Computed values

monoclinic Ba₂LaPaO₆ (P2₁/c, no. 14) | r²SCAN | calculated electronic band gap 3.8 eV